TaNi2B2 (Cmc21) by DFT-r2SCAN → interband ε2 (0.5 eV) 48, interband ε2 (0.75 eV) 57, interband ε2 (1 eV) 39, interband ε2 (1.25 eV) 35, interband ε2 (1.5 eV) 29, interband ε2 (2 eV) 21
MnVBr$_4$ (P2/m) by DFT-HSE06 → calculated band gap 3.92 eV
zinc silicate-V by DFT-HSE06 → calculated band gap 4.22 eV; vs lab value: Zn2SiO4 (willemite, R-3): band gap 5.4 eV
ZnGa$_2$Te$_2$Se$_2$ (P1) by r²SCAN+rVV10 → distance to the next valence band 0.10 eV
Mn$_2$SiO$_5$ (Pnnm) by r²SCAN+U → nearest neighbours (Si–O) 1.61 Å, nearest neighbours (Mn–O) 1.87 Å
Sc3ZrCu2 (P4mm) by DFT-r2SCAN → states at the Fermi level per eV per atom of its element (Sc 3d) 1.01, states at the Fermi level per eV per atom of its element (Zr 4d) 1.49, states at the Fermi level per eV per atom of its element (Cu 3d) 0.13
orthorhombic perovskite strontium hafnate (Pnma) by DFT-r2SCAN → shear modulus 96.6 GPa, Young's modulus 243 GPa, Poisson ratio 0.26, density 7.64 g/cm³, hydrostatic bulk modulus 167 GPa, universal anisotropy index 0.03; vs lab value: shear modulus 87.9 GPa (orthorhombic perovskite, ceramic, 298 K, 91% dense, ultrasonic pulse-echo), Young's modulus 220 GPa (perovskite, polycrystal, 91% dense), density 7.6 g/cm³ (orthorhombic perovskite)
Tl$_3$BiS$_3$ (P2$_1$/m) by r²SCAN+rVV10 → nearest neighbours (Bi–S) 2.77 Å, nearest neighbours (Tl–S) 2.92 Å
YPtZn2Al (Imm2) by DFT-r2SCAN → unscreened plasma energy of free electrons 5.99 eV, least unscreened plasma energy over polarisations 5.46 eV, lowest plasmon 13.71 eV, plasmonic quality −ε1/ε2 at 633 nm 1.1, sunlight absorbed by an opaque piece 32 %, daylight through a 10 nm film 39 %
Ba$_2$Sr$_3$In$_4$ (P-3m1) by DFT-r2SCAN → width of hyperbolic range 0.00 eV, mean interband ε2 from 800 to 2500 nm 34
Li$_4$Ba$_2$SrP$_4$ (Immm) by DFT-HSE06 → calculated least direct gap 1.22 eV, calculated band gap with spin-orbit coupling 1.09 eV
AcPdI (R-3m) by r²SCAN+rVV10 → electrons per atom (filled shells, Pd 4d) 9.3, band centre from the valence band top (filled shells, Pd 4d) -2.90 eV, electrons per atom (filled shells, Ac 6d) 1.9, electrons per atom (filled shells, Ac 5f) 0.3, band centre from the valence band top (filled shells, Ac 5f) -2.85 eV, electrons per atom (filled shells, I 5p) 5.2
hexagonal CuSe7SnTb3 (P6_3) by DFT-r2SCAN → formation energy -1.50 eV/atom
BaGa$_2$Te$_4$ (I422) by r²SCAN+rVV10 → energy above hull 7 meV/atom, cohesive energy 3.54 eV/atom, density 5.37 g/cm³, formation energy with spin-orbit coupling -0.918 eV/atom
Hf$_2$BiAs (R3m) by DFT-r2SCAN → interband ε2 (0.5 eV) 51, interband ε2 (0.75 eV) 55, interband ε2 (1 eV) 37, interband ε2 (1.25 eV) 28, interband ε2 (1.5 eV) 24, interband ε2 (2 eV) 21
TaSbO4 (P-1) by DFT-r2SCAN → distance to the next valence band 0.20 eV
YMg$_3$Ru (P2$_1$/m) by DFT-r2SCAN → plasma frequency 3.28 eV, rms Fermi velocity 3.94 ×10⁵ m/s, resistivity times mean free path 19.5 ×10⁻¹⁶ Ω m², lowest plasma frequency 2.92 eV, highest plasma frequency 3.63 eV, resistivity times mean free path along best axis 16.5 ×10⁻¹⁶ Ω m²
Ag5Au12Al2 (Immm) by DFT-r2SCAN → unscreened plasma energy of free electrons 6.41 eV, least unscreened plasma energy over polarisations 5.87 eV, plasmonic quality −ε1/ε2 at 633 nm 3.5, sunlight absorbed by an opaque piece 18 %, daylight through a 10 nm film 49 %, width of hyperbolic range 0.00 eV
Mn$_5$Sn (Cmmm) by DFT-r2SCAN → elastic constant (C11) 128 GPa, elastic constant (C12) 64.0 GPa, elastic constant (C13) 41.1 GPa, elastic constant (C22) 98.3 GPa, elastic constant (C23) 65.7 GPa, elastic constant (C33) 126 GPa
FrRb4Br5 (Immm) by r²SCAN+rVV10 → distance to the next valence band 0.02 eV
TiV$_2$Pd (Ama2) by DFT-r2SCAN → mean Bader charge (Ti) 1.09 e, mean Bader charge (V) 0.44 e, mean Bader charge (Pd) -1.97 e
MnTi3Sn2(PO4)6 (R3) by r²SCAN+U → elastic constant (C15) -3.4 GPa
Co$_4$Al$_{11}$ (P-1) by DFT-r2SCAN → permittivity at 633 nm (ε1) 8.4, permittivity at 633 nm (ε2) 22
C18H8B2N4O4 (P-1) by r²SCAN+rVV10 → electrons per atom (filled shells, C 2p) 2.6, band centre from the valence band top (filled shells, C 2p) -5.26 eV, electrons per atom (filled shells, H 1s) 0.7, band centre from the valence band top (filled shells, H 1s) -5.71 eV, electrons per atom (filled shells, B 2p) 1.5, band centre from the valence band top (filled shells, B 2p) -4.82 eV